DFT results

With evGW0, we obtain for cubic Mg2Ge3O8 in P4_332, No. 212 a computed band gap of 6.7 eV.

Calculations on a single niobium impurity atom in trigonal divanadium carbide (V2C) in P-3m1, No. 164 with r2SCAN meta-GGA yield a solution energy of Nb on the V site of 0.13 eV, a solution energy of Nb on the V site at saturation of 0.45 eV, a misfit volume of substitutional niobium on the vanadium sublattice of 5.1 Å3 and a Nb–vacancy binding energy for Nb on the V site of 0.35 eV.

Calculations on orthorhombic Li2MgCl4 in Imma, No. 74 with r2SCAN+rVV10 yield a formation enthalpy of -2.2 eV per atom.

Calculations on monoclinic Ag3InF7 in Cm, No. 8 with r2SCAN+rVV10 yield a bulk modulus B0 of 63 GPa.

With HSE06, as a correction to r2SCAN+rVV10, we obtain for the (001) surface of Mg2HgCdSe4 in I-42m an ionization energy (HSE06) of 6.30 eV and an E_vac − EC (HSE06) of 4.32 eV.

Calculations on tetragonal TmAgTe2 with r2SCAN meta-GGA yield a bulk modulus B0 of 48 GPa.

When Ga2O3 (R-3c) is measured, the band gap is 5.1 eV (α, corundum). Calculations on α-gallium(III) oxide with HSE06 hybrid DFT yield a computed band gap of 4.7 eV.

With the study of doping limits (r2SCAN, against HSE06's band edges), we obtain for FeSi-type RuSi in P213 an n-type doping limit (E_CBM − EF) of -0.30 eV, an E_pin(p-type) − E_VBM of -1.18 eV and a min(n-type doping limit below CBM, p-type doping limit above VBM) of -1.18 eV.

With r2SCAN+rVV10, we obtain for rhombohedral MgRh3In3 in R-3m, No. 166 a magnetization M of 0.1 Bohr magnetons per atom.

Calculations on half-Heusler TiPdSn in F-43m, No. 216 with HSE06 hybrid DFT yield a formation enthalpy of -0.7 eV per atom.

Calculations on trigonal Bi4GeS7 in P-3m1, No. 164 with vdW-DF-cx yield a magnetization M of 0.0 Bohr magnetons per atom.

Experimentally, NbN (phase not stated) has a formation enthalpy of -236.4 kJ/mol, or -1.225 eV/atom (298.15 K). With r2SCAN meta-GGA, we obtain for delta′-NbN in P63/mmc a formation enthalpy of -1.3 eV per atom.